Within PBEsol, Cd₂S₃SeZn₂ (space group P3m1) is found to have a density of 4.840 g/cm³, a mean distance to the nearest neighbour of 2.388 Å, a lattice constant a of 3.994 Å, a lattice constant c of 13.18 Å and a mean distance from the Cd site to its 4 nearest neighbours of 2.514 Å.

Within HSE06, BaPdO₃ (barium palladium oxide) (space group P6₃/mmc) is found to have a formation energy of -1.44 eV per atom.

TiPdS₂ (titanium palladium sulfide) (space group P6̄m2) was studied in PBEsol+DMFT, where its calculated band gap equals 0.00 eV.

In the lab, CdIn2O4 (spinel, Fd-3m) shows a density of 6.92 g/cm³ (powder). Within HSE06, CdIn₂O₄ (cadmium indium oxide) (space group P4̄2m) is found to have a density of 5.458 g/cm³, a mean distance to the nearest neighbour of 2.080 Å, a lattice constant a of 4.875 Å, a lattice constant c of 5.199 Å and a mean distance from the In site to its 4 nearest neighbours of 2.060 Å.

Y₂Ni₃MnGe₄ (yttrium nickel manganese germanide) (space group P4̄m2) was studied in PBEsol+DMFT, where its calculated band gap equals 0.00 eV.

CLiNO (space group R3̄) was studied in rev-vdW-DF2, where its hole mass (harmonic mean over directions) equals 3.004 m_e.

Within PBEsol, CeCoNiAs2 (space group P4/nmm) is found to have a volume of 15.6 Å³ per atom.

Hg₂S₂Se₃Zn₃ (space group Imm2) was studied in TASK, where its calculated smallest direct gap equals 1.163 eV.

Within PBEsol, CdZnTe₂ (cadmium zinc telluride) (space group P3m1) is found to have a density of 5.784 g/cm³, a mean distance to the nearest neighbour of 2.690 Å, a lattice constant a of 4.424 Å, a lattice constant c of 22.00 Å and a mean distance from the Te site to its 4 nearest neighbours of 2.725 Å.

CsAlTe₂ (cesium aluminum telluride) (space group Immm) (at 6 GPa) was studied in HSE06, where its lattice constant a equals 6.153 Å, its lattice constant b equals 7.506 Å, its lattice constant c equals 11.19 Å, its density equals 5.335 g/cm³, its mean distance to the nearest neighbour equals 2.794 Å and its shortest distance from Cs to its first shell of neighbours equals 3.497 Å.

Within PBEsol, alpha-cristobalite GeO₂ (space group P4₁2₁2) (+2.4% shear strain between [100] and [001]) is found to have a hole mass (harmonic mean over directions) of 2.708 m_e, an energy relative to the unstrained cell of 1.166 meV/atom and a shear stress of 1.046 GPa.

Cu₂Mo₂O₇ (copper molybdenum oxide) (space group P1̄) was studied in PBEsol, where its lowest optical phonon at the zone centre (negative if imaginary) equals 44.89 cm⁻¹.

Within PBEsol, intermetallic CoCu₄Al₅ (space group C2/m) is found to have a bulk modulus of 134 GPa.

Within PET-OMat-S+D3(BJ) (machine-learned potential), Pd₃V₂S₈ (palladium vanadium sulfide) (space group P3̄m1) is found to have a bulk modulus of 28 GPa.

intermetallic Co₄NiPt₄Cu (space group Cm) (at 3 GPa) was studied in r2SCAN, where its calculated band gap equals 0.00 eV.

Within PBEsol, Ge₂Mn₆P (space group P6̄2m) (spins ferromagnetic) is found to have a magnetic moment of 1.03 μB per atom.

Within SOGGA, Mg2Zn5O7 (space group Imm2) (Imm2 order with 43% unlike pairs) is found to have a calculated band gap of 1.04 eV.

Experiment gives S2Sn (P-3m1) at ambient pressure a refractive index of 2.16 (at 589 nm, least principal value). Within r2SCAN+rVV10, 4H-S₂Sn (space group P6₃mc) (at 8 GPa) is found to have an onset of strong absorption (10 per μm) of 2.515 eV, a reflectance at 589 nm of 29.95 %, a refractive index at 589 nm of 3.417, an extinction coefficient at 589 nm of 0.064, a refractive index at 193 nm of 2.730 and an extinction coefficient at 193 nm of 2.803.

intermetallic V₅ReRu₄ (space group P4/mmm) was studied in optPBE-vdW, where its formation energy equals -0.26 eV per atom.

Within r2SCAN+rVV10, In2B2N3As (space group P3m1) (remark: doubtful) is found to have a density of states within about 0.2 eV of the Fermi level of 0.405 states/eV per atom.

Within OFR2, CFe₆N₂ (space group P3̄1m) (at 20 GPa) is found to have a magnetic moment of 0.84 μB per atom.

Within PBEsol, Co2Cu4Al (space group C2/m) is found to have a volume of 11.3 Å³ per atom.

Within PBEsol, NaClF (space group I4/mmm) (+0.8% biaxial strain in the (110) plane) is found to have a hole mass (harmonic mean over directions) of 1.738 m_e, an energy relative to the unstrained cell of 0.195 meV/atom and a mean in-plane stress, positive in tension of 0.441 GPa.

Within PBEsol, Y2CoNi (space group P4/mmm) is found to have a density of states within about 0.2 eV of the Fermi level of 0.622 states/eV per atom, a mean Fermi velocity of 4.452 10⁵ m/s, a spin polarisation near the Fermi level of -3.33 %, a shear modulus (Hill average) of 40.91 GPa, a Young's modulus (Hill average) of 107.2 GPa and an elastic constant C11 of 158.9 GPa.